compound; system; theory; remark; result
gas-phase reaction GaH2(NH2) → GaH(NH2) + H; -; CCSD(T)//PBE0-D3(BJ); not checked against measurements; bond dissociation energy at 298 K (as an enthalpy) 347.8 kJ mol⁻¹
low-density amorphous InGaZnO4 (4.75 g/cm³); "O atom (neighbours Ga at 1.84 Å (which has 4 O), Zn at 1.89 Å (3 O), In at 2.09 Å (4 O); 2.82 Å from the defect) at an O vacancy (charge +2; the missing O was bonded to 1 In, 1 Ga and 1 Zn; nearest metals In at 2.3 Å, Zn at 2.4 Å, Ga at 2.7 Å, Zn at 2.9 Å and Zn at 3.5 Å)"; r²SCAN with half a core hole; "such values missed their lab check; a learned potential made the glass; includes a lasting rearrangement of the glass"; "O K-edge XANES onset shift (same atom, with defect minus without) 0.18 eV; O K-edge XAS spectral centroid relative to that of the same atom in the absence of the defect -0.04 eV"